First-principles data

We ran DFT (PBEsol) on ZnCd₄S₃Se₂ in Imm2, #44 and found that its hole mass (harmonic mean over directions) is 0.252 m_e, its shear modulus (Hill average) is 18.91 GPa, its Young's modulus (Hill average) is 51.28 GPa, its Poisson's ratio (Hill average) is 0.356 and its longitudinal speed of sound in a polycrystal is 4.042 km/s. When BaKSb in F-43m, #216 is calculated with SCAN (remark: doubtful), the hole mass (harmonic mean over directions) is 1.179 m_e. We ran DFT (r2SCAN) on Na₂HOCl in P2₁/m, #11 (remark: doubtful) and found that its hole mass (harmonic mean over directions) is 2.243 m_e. When GaAl₃Se₂S₂ in Pm, #6 is calculated with r2SCAN+D3(BJ), the hole mass (harmonic mean over directions) is 0.519 m_e, the highest zone-centre vibration of the computed cell is 478.0 cm⁻¹ and the energy of mixing from Ga2SeS and Al2SeS in the P2/m structure is -11.40 meV/atom. When Zn4SSeTe2 in P3m1 is calculated with DFT (PBEsol), the hole mass (harmonic mean over directions) is 0.221 m_e, the shear modulus (Hill average) is 26.22 GPa, the Young's modulus (Hill average) is 68.37 GPa, the elastic constant C11 is 94.30 GPa and the elastic constant C12 is 41.85 GPa. When RbInPH in P63mc is calculated with DFT (r2SCAN), the hole mass (harmonic mean over directions) is 0.293 m_e. We ran DFT (r2SCAN) on Zn₃HgSeS₃ in Pmm2, #25 and found that its hole mass (harmonic mean over directions) is 0.321 m_e and its highest zone-centre vibration of the computed cell is 323.1 cm⁻¹. When Al₃InP₂SbAs in Cm, #8 is calculated with TASK, the hole mass (harmonic mean over directions) is 0.314 m_e. When AuBO₂ in Cc, #9 is calculated with MGGAC, the hole mass (harmonic mean over directions) is 0.655 m_e. When In₂NaCsO₂ in Cm, #8 is calculated with DFT (PBEsol), the hole mass (harmonic mean over directions) is 2.785 m_e, the shear modulus (Hill average) is 11.69 GPa, the Young's modulus (Hill average) is 29.62 GPa, the Poisson's ratio (Hill average) is 0.267 and the longitudinal speed of sound in a polycrystal is 2.783 km/s. When CsPSSe₂ in Immm, #71 is calculated with r2SCAN+SOC, the hole mass (harmonic mean over directions) is 1.028 m_e. We ran DFT (r2SCAN) on Ba₃SeTe₂ in Immm, #71 and found that its hole mass (harmonic mean over directions) is 0.466 m_e.